Q: What does ωB97M-V/SMD//B3LYP-D4 give for two-HF cleavage of the B-O bond of the BSG cluster B(OH)F-OSi(OH)3, aqueous phase (explicit solvation by 3 extra waters, 1 molar etchant in preassociated form, associative channel) (remark: this method missed its lab check; rough, as its top isn't a saddle; a lower path may exist)?
A: The largest free energy barrier at 25 °C measured from the reactants or any preceding minimum is 41.0 kJ/mol and the lg(k/s⁻¹) per bond from Eyring theory at 25 °C and c(preassociated etchant) = 1 mol/L is 5.6.

Task: estimate the PBE0-D3(BJ)/SMD//B3LYP-D4 result for the aqueous oxidation of the Si-Si bond of SiH-Si at a corner of a ten-atom cage cut from silicon and capped with H, as on a (111) face (a cluster model of silicon) by H2O2 with HCl (3 further explicit waters, etchant at 1 mol/L, its parts already together, one-step oxidation) (remark: this method missed its lab check).
Answer: largest free energy barrier at 25 °C measured from the reactants or any preceding minimum 128.3 kJ/mol and lg(k/s⁻¹) per bond from Eyring theory at 25 °C and c(preassociated etchant) = 1 mol/L -9.7